Computed values

According to transition-state theory on r2SCAN+rVV10 (no better than guessing on published processes), the initial uptake of MoO2Cl2 after the inhibitor (dimethylamino)trimethylsilane (100 Pa; a layer with a one-molecule gap in each cell wherever it stays) on bare W(110) surface relative to amorphous HfO2 with 6.7 OH nm⁻² (precursor partial pressure 10 Pa) (remark: this method missed its lab check on sticking probabilities; first steps on ideal surfaces, not a film's selectivity; one patch of a glass that a learned potential made; this approach missed its lab check on selectivity; uptake on W(110) may be too high) has a log10 of the ratio of the uptake rate on W(110) to that on HfO2 at 250 °C of 0.0.